First-principles data

| Compound | Symmetry | System | Functional | Calculated band gap [eV] |
|---|---|---|---|---|
| C3ClN | No. 11 | under 4.5 GPa | DSH | 5.46 |